Compound	Space group	Functional	Remark	CBM effective mass [m0]
orthorhombic BaLaCuS3	Cmcm, orthorhombic	r²SCAN	-	0.66
Na2MnSnCl6	R3	r²SCAN	-	1.67
tetragonal LaTaN2Te	P4mm, tetragonal	r²SCAN	doubtful: the gap is so narrow that the bands may be inverted	0.41
rhombohedral La3Au3SbAs2H3	R3, rhombohedral	mBJ	-	0.96
tetragonal ordered NaBa0.5Sr0.5As	P-4m2, tetragonal	N12	-	0.17
monoclinic Sr2Al2O5	C2/m, monoclinic	r²SCAN	-	0.39
ZnCN2	R-3m	rVV10	doubtful	0.63
trigonal Zn3ZrTi2N6	P31m, trigonal	r²SCAN	-	3.19
tetragonal Cd2PbS2Te	I-4m2, tetragonal	LDA	-	0.30
Li2InAlSe2S2	C2	r²SCAN	-	0.26
orthorhombic ZnVO3	Cmcm, orthorhombic	HISS	doubtful	1.83
In3Al2PAs4	R3m	r²SCAN	-	0.07
tetragonal lithium selenogallate (LiGaSe2)	P-4m2, tetragonal	rSCAN	-	0.19
monoclinic ordered Ga1.5Al0.5Se0.5S2.5	Cm, monoclinic	PBEsol	-	0.21
monoclinic Al4N3P	Cm, monoclinic	SCAN	-	0.28
KSrBiBr6	P312	HSE06	doubtful	1.06